Computed values

GaTi2 (I4/mmm), W replacing Ti (W(Ti)), 1 in 18; HSE06; density of states within about 0.4 eV of the Fermi level 0.476 states/eV per atom
cubic AlN (F-43m), Ni replacing Al (Ni(Al)), 1 in 27; TM; calculated widest gap near the Fermi level 1.351 eV; calculated gap between filled and empty levels 0.956 eV; vs measured: undoped AlN (zinc blende, F-43m): band gap 5.34 eV (indirect)
Co2Ni8Zn (C2/m); HSE06; density of states within about 0.4 eV of the Fermi level 0.308 states/eV per atom; spin polarisation near the Fermi level -30.69 %; largest spin moment on one atom 2.159 μB
N4TaTi7 (C2/m), far pair; r²SCAN (remark: doubtful); interaction energy of the pair (negative for attraction) 0.076 eV
Al3GaGe2W3 (C2), (001)-oriented surface, 6.7 Å film; HSE06; density of states within about 0.2 eV of the Fermi level 0.404 states/eV per atom
K2NaInAs2 (C2/c), neutral In-on-K antisite, 24-atom cell; r²SCAN; mean outward shift of the defect site's first shell of neighbours -0.045 Å; largest shift of a host atom 0.241 Å
HgZn3S3Se (R3m), (11-20) surface, 9.8 Å film; PET-MAD-S 1.6+D3(BJ) (machine-learned potential); surface energy 0.51 J/m2
S4Se4Sn3Ti (Pm), Bi replacing Sn (Bi(Sn)) (site 3 of 3), 1 in 6; r²SCAN+D3(BJ); lattice constant a 6.460 Å; lattice constant b 3.705 Å; lattice constant c 12.09 Å; mean distance from the doped site to its 6 nearest neighbours 2.745 Å; change in volume per atom 1.515 %
HgSeSn (P3m1), (11-20)-oriented surface, 10.3 Å film; rSCAN; ionization energy 4.87 eV
Ti4AlSiN2 (P-6m2), neutral Al vacancy, 32-atom cell, from the pure elements; r²SCAN+D3(BJ)-ATM; formation energy 3.51 eV
CoNi5PdPt (P4/mmm); r²SCAN; lattice constant a 3.727 Å; lattice constant c 6.840 Å; density 11.43 g/cm³; mean distance to the nearest neighbour 2.483 Å; mean distance from Co to its 12 nearest neighbours 2.501 Å
MgSSeZn (P63mc); HSE06; calculated band gap 3.11 eV
Mo3Te8V (P-6m2); rVV10; largest spin moment on one atom 1.031 μB
CuRh5Ti4 (P4/mmm), Ni replacing Cu (Ni(Cu)), 1 in 4; r²SCAN; substitution energy 0.42 eV
CoSiZr (P4/nmm), Al replacing Si (Al(Si)), 1 in 8; HSE06; substitution energy 1.40 eV
As4HfPd4Zr2 (P1), neutral missing Pd atom (V(Pd)) (site 1 of 4), 33-atom cell; GGA-PBEsol; density of states within about 0.4 eV of the Fermi level 0.278 states/eV per atom